According to r2SCAN meta-GGA, Ru₂Ca₃Ge₇ (Cmmm, no. 65) has a unscreened plasma energy of free electrons of 4.08 eV, a least unscreened plasma energy over polarisations of 2.44 eV, a lowest plasmon of 15.87 eV, a plasmonic quality −ε1/ε2 at 633 nm of 0.18, a sunlight absorbed by an opaque piece of 41 % and a daylight through a 10 nm film of 33 %.
At the HSE06 hybrid DFT level, SrGa2S4 (Cccm) shows a calculated band gap of 3.86 eV. When SrGa2S4 (orthorhombic, Fddd) is measured, the band gap is 4.4 eV.
At the r2SCAN meta-GGA level, GaZn₅Ag₂ (I4mm, no. 107) shows a plasma frequency of 7.39 eV, a rms Fermi velocity of 12.2 ×10⁵ m/s, a resistivity times mean free path of 11.8 ×10⁻¹⁶ Ω m², a lowest plasma frequency of 6.13 eV, a highest plasma frequency of 7.94 eV and a resistivity times mean free path along best axis of 10.3 ×10⁻¹⁶ Ω m².
At the r2SCAN+U shifted to the HSE06 gap level, LaCu3Co4O12 (Im-3) shows a refractive index at long wavelengths of 2.76, an electronic permittivity of 7.60, a refractive index at 589 nm of 3.12, an onset of direct absorption at 1 per μm of 2.21 eV, a calculated onset above band gap of 0.07 eV and an onset of direct absorption at 10 per μm of 2.74 eV.
At the r2SCAN meta-GGA level, Nb₃CuO₈ (P2₁/c, no. 14) shows a hole mass (along a) of 5.4 m_e and a hole mass (along b) of 8.2 m_e.
According to r2SCAN shifted to the HSE06 gap, Mg7SCl12 (R-3) has a refractive index at long wavelengths of 1.75, an electronic permittivity of 3.07, a refractive index at 589 nm of 1.78, a birefringence at long wavelengths of 0.003, a birefringence at 589 nm of 0.003 and a Abbe number of 45.
At the r2SCAN meta-GGA level, Cu₂PdMg₃ (P-3m1, no. 164) shows a mean Bader basin volume (Mg) of 5.7 Å³, a mean Bader basin volume (Pd) of 28.9 Å³ and a mean Bader basin volume (Cu) of 23.2 Å³.
At the r2SCAN meta-GGA level, Mg3Pt2Zn2 (C2/m) shows a mean Bader basin volume (Mg) of 5.8 Å³, a mean Bader basin volume (Pt) of 30.5 Å³ and a mean Bader basin volume (Zn) of 15.6 Å³.
At the r2SCAN meta-GGA level, La2Pt4In5 (Fmmm) shows a volume of 22.8 Å³ per atom.
According to r2SCAN+rVV10, GeBrF (P2₁/m, no. 11) has a quadrupole coupling size (Br) of 220 MHz, a highest NQR line (Br) of 110 MHz, a field gradient Vzz (F) of 15.9 ×10²¹ V/m² and a field gradient's asymmetry (F) of 0.02.
According to r2SCAN+U, PuLi₇O₆ (R3, no. 146) has a magnetisation of 0.25 T.
According to r2SCAN meta-GGA, Mo2AlC (R3m) has a shear modulus of 125 GPa, a Young's modulus of 311 GPa, a Poisson ratio of 0.25, a density of 7.25 g/cm³, a hydrostatic bulk modulus of 204 GPa and a universal anisotropy index of 0.14.
According to r2SCAN+rVV10 shifted to the HSE06 gap, C₁₁H₁₁N₉O₃ (P-1, no. 2) has an onset of direct absorption at 1 per μm of 3.58 eV, a calculated onset above band gap of 0.14 eV, an onset of direct absorption at 10 per μm of 3.76 eV, a direct absorption at 589 nm of 0.00 per μm and an efficiency of an ideal solar cell 0.5 μm thick by direct absorption of 1.0 %.
At the r2SCAN meta-GGA level, GaZn₆Ca₁₂ (Im-3, no. 204) shows a colour CIELAB (L*) of 85, a colour CIELAB (a*) of -1, a colour CIELAB (b*) of 7 and a colour CIELAB (C*) of 7.
According to r2SCAN+U, UTl₂Cl₆ (P2₁/c, no. 14) has a site moments (U) of 1.88 μB.
At the r2SCAN+U level, Cs2VF6 (Immm) shows a nearest neighbours (V–F) of 1.84 Å and a nearest neighbours (Cs–F) of 3.17 Å.
According to r2SCAN meta-GGA, Ba2Zn4Ge3Si (P-4m2) (remark: metallic, and in good metals electrons carry most of the heat) has a bulk over shear modulus of 1.58, a longitudinal sound speed of 4.33 km/s, a transverse sound speed of 2.53 km/s, a mean sound speed of 2.81 km/s, a Debye temperature of 302 K and a minimum lattice thermal conductivity of 0.68 W/(m K).
According to r2SCAN meta-GGA, PdNiSc₂ (P4/mmm, no. 123) has a mean interband ε2 from 800 to 2500 nm of 9.5.
According to r2SCAN meta-GGA, Ir₅Ti₄Mg (P4/mmm, no. 123) has a permittivity at 633 nm (ε1) of 12 and a permittivity at 633 nm (ε2) of 23.
According to r2SCAN meta-GGA, BiAg₅S₄ (Immm, no. 71) has a nearest neighbours (Ag–S) of 2.54 Å and a nearest neighbours (Bi–S) of 2.82 Å.
At the r2SCAN shifted to the HSE06 gap level, CdKCsH₄ (Cmcm, no. 63) shows a refractive index at long wavelengths of 1.71, an electronic permittivity of 2.94, a refractive index at 589 nm of 1.76, a birefringence at long wavelengths of 0.020, a birefringence at 589 nm of 0.021 and a Abbe number of 21.
At the r2SCAN meta-GGA level, InNi₄Yb₇Ge₁₂ (P4/m, no. 83) shows an electrons per atom (filled shells, In 5s) of 0.9, a band centre from the Fermi level (filled shells, In 5s) of -5.80 eV, an electrons per atom (filled shells, In 5p) of 1.9, a band centre from the Fermi level (filled shells, In 5p) of -2.70 eV, an electrons per atom (filled shells, Ge 4s) of 1.3 and a band centre from the Fermi level (filled shells, Ge 4s) of -8.70 eV.
At the r2SCAN+rVV10 shifted to the HSE06 gap level, PuNpRb₂Se₄ (P2/m, no. 10) shows a refractive index at 589 nm (nearly perpendicular to the ab plane) of 2.28, a refractive index at 589 nm (along b) of 2.74 and a refractive index at 589 nm (at 5° from a) of 3.23.
According to HSE06 hybrid DFT, CrAg₂GdO₄ (P-3m1, no. 164) has a sizes of the largest moments within atomic spheres (Gd) of 6.84 μB and a sizes of the largest moments within atomic spheres (Cr) of 2.62 μB.